Simulation summary

1. NaCaYCdF8 in I-4m2: a search for hops corrected in HSE06 (with a learned potential, which alone relaxed some or all structures) activation energy for fluorine migration in all three dimensions by the vacancy mechanism, calculated with HSE06 0.285 eV
2. CaMn2F6 in P42/mnm, no. 136: a search for hops corrected in HSE06 (with a learned potential, which alone relaxed some or all structures) activation energy for fluorine migration in all three dimensions by the vacancy mechanism, calculated with HSE06 0.398 eV